formula & symmetry & functional & K_0 [GPa] \\
\hline
tetragonal Hf5TiFe4Ni2 & I4/mmm & PET-OMat-S (machine-learned potential) & 154 \\
Na2PdH6 & Fm-3m & GGA-PBEsol & 24 \\